Calculations on In on Ga's site next to Li on Ga's site in wurtzite GaN (space group P63mc) (charge -1, spin 1/2, about Cs symmetry, nucleus: Ga with 4 N at 1.93 to 1.96 Å, 1.94 Å from the atom with the most spin, mean of 2 alike) with r2SCAN on HSE06 geometries (remark: the isotropic part lacks core polarization; in a test radical the isotropic part was over 25% off the all-electron value) yield a gallium-69 contact hyperfine constant of -90.7 MHz and a b(⁶⁹Ga) (axial hf term, A∥ = a + 2b) of -0.55 MHz.